Calculations on the BeZn2O3(010) surface (Cmc2_1, orthorhombic) with r²SCAN yield a VBM depth below vacuum of 6.34 eV.

With r2SCAN+rVV10, we obtain for the AlCdSbTe(010) surface (Pmn2_1, orthorhombic) a VBM depth below vacuum of 5.00 eV.

With r²SCAN, we obtain for the VIn3O6(11-20) surface (R-3, rhombohedral) a VBM depth below vacuum of 4.39 eV.

Calculations on the Ta3YO9(10-2) surface (P2_1/m, monoclinic) with r²SCAN yield a VBM depth below vacuum of 7.15 eV.

With r²SCAN, we obtain for the (10-11) surface of CaBe2As2 (P-3m1) a VBM depth below vacuum of 3.88 eV.

With r2SCAN+rVV10, we obtain for the ordered Mg0.2Cd0.8O(210) surface (I-4, tetragonal) a VBM depth below vacuum of 5.90 eV.

With r2SCAN+rVV10, we obtain for the Bi3SmS6(101) surface (P2_1/m, monoclinic) (remark: 4f levels left out) a VBM depth below vacuum of 6.01 eV.

Calculations on the Cu2AgPS4(001) surface (I-42m, tetragonal) with r²SCAN yield a VBM depth below vacuum of 5.20 eV.

Calculations on the Zn2Si2SbAs3(001) surface (C2, monoclinic) with r2SCAN+rVV10 yield a VBM depth below vacuum of 4.85 eV.

Calculations on the CaAs2O6(10-11) surface (P-31m, trigonal) with r²SCAN yield a VBM depth below vacuum of 7.40 eV.

With r²SCAN, we obtain for the zinc-blende BeSe(110) surface (F-43m, cubic) a VBM depth below vacuum of 6.22 eV.

Calculations on the GaZnAgS3(010) surface (Cm, monoclinic) with r²SCAN yield a VBM depth below vacuum of 6.11 eV.

Calculations on the ordered Hg0.5Zn0.5O(01-12) surface (R-3m, rhombohedral) with r²SCAN yield a VBM depth below vacuum of 5.34 eV.

With r²SCAN, we obtain for the CuRb3O2(10-2) surface (P2_1/c, monoclinic) a VBM depth below vacuum of 1.42 eV.

With r²SCAN, we obtain for the ordered Cd0.8Zn0.2S(11-20) surface (R3m, rhombohedral) a VBM depth below vacuum of 6.23 eV.

Calculations on the (101) surface of Ca3Nb2O8 (I41/a) with r²SCAN yield a VBM depth below vacuum of 6.42 eV.